Calculated properties

Calculations on Na3Zn [Fm-3m] with AM05 yield an electronic density of states near the Fermi level (within about 0.2 eV) of 0.423 states/eV per atom and an average band velocity magnitude at EF of 8.201 10⁵ m/s. Calculations on NiGe [C2/m] (+1.5% biaxial strain in (001), no Poisson relaxation) with r²SCAN+rVV10 yield an electronic density of states near the Fermi level (within about 0.2 eV) of 0.381 states/eV per atom, a strain energy of 6.230 meV atom⁻¹ and a mean in-plane normal stress in the tension-positive convention of 4.986 GPa. Calculations on SrCd3Ga2 [P6/mmm] (cell parameters taken from SrAg3Ga2) with PBEsol yield an electronic density of states near the Fermi level (within about 0.2 eV) of 0.289 states/eV per atom. Calculations on Co3GeTe4 [I-42m] with r2SCAN yield an electronic density of states near the Fermi level (within about 0.2 eV) of 0.545 states/eV per atom, a spin polarization P close to the Fermi level of -88.36 % and a maximum local spin moment of 2.152 Bohr magnetons. With OFR2, we obtain for Ti4NiAg [P4/mmm] an electronic density of states near the Fermi level (within about 0.2 eV) of 0.699 states/eV per atom. With rVV10, we obtain for SnMoS2Se2 [Pm] an electronic density of states near the Fermi level (within about 0.2 eV) of 0.333 states/eV per atom, a G_VRH of 20.25 GPa, an E_Hill of 50.94 GPa and a Poisson's ratio (Voigt–Reuss–Hill average) of 0.258. Calculations on Ba6CaAu [I4/mmm] with r²SCAN+rVV10 yield an electronic density of states near the Fermi level (within about 0.2 eV) of 1.210 states/eV per atom. With r2SCAN, we obtain for Pt3Co3Al2 [Pmmm] an electronic density of states near the Fermi level (within about 0.2 eV) of 0.498 states/eV per atom, a spin polarization P close to the Fermi level of -60.83 % and a maximum local spin moment of 1.832 Bohr magnetons.